Computed values

Crystal	Space group	Case	Functional	Computed electronic band gap [eV]	measured
CSiW2	No. 166	on the lattice of Ta2CSi	revPBE	0.00	-
full-Heusler GeMnNi2	-	at 7.5 GPa	DFT (PBE)	0.00	-
ordered Cd0.25Hg0.25Zn0.5S	No. 1	P1 order with 58% unlike pairs	HSE06@PBE	2.03	-
ordered Al0.5Ga0.5As	No. 6	-	HSE06 hybrid DFT	1.72	-
rock-salt LiBr	Fm-3m	at 0.5 GPa	DFT (PBEsol)	4.95	LiBr (NaCl structure, Fm-3m) at ambient pressure: band gap 7.6 eV
PdNi3Ge2Si2	Pm	+0.75% biaxial strain in the (010) plane	DFT-LDA	0.00	-
CoNi2Si	Fm-3m	-	r2SCAN meta-GGA	0.00	-
FH2La	No. 191	+1.6% uniaxial strain along [11-20]	WC	2.35	-